Calculated properties

compound, symmetry, theory, result
Mg2VO7P, #8, r2SCAN shifted to the HSE06 gap, "a-axis refractive index at 589 nm 1.85; index of refraction along b at a wavelength of 589 nm 1.89; RI (λ = 589 nm, ⊥ ab plane) 1.91"
SnMnAg2Te4, #31, r2SCAN+rVV10 shifted to the HSE06 gap, a-axis refractive index at 589 nm 3.18; index of refraction along b at a wavelength of 589 nm 3.15; index of refraction along c at a wavelength of 589 nm 3.40